Calculated properties

wurtzite gallium mononitride, pair made of germanium replacing gallium and interstitial fluorine, charge +1, spin 1/2, about C1 symmetry, nucleus: Ga with 4 N at 1.94 to 2.00 Å, 1.94 Å from the atom with the most spin by HSE06 hybrid DFT (remark: this charge is never the stable one; the isotropic part lacks core polarization) → smallest-magnitude principal value of the ⁶⁹Ga hyperfine tensor -73.8 MHz, intermediate-magnitude principal value of the ⁶⁹Ga hyperfine tensor -75.4 MHz, ⁶⁹Ga principal hyperfine coupling constant (largest in magnitude) -80.1 MHz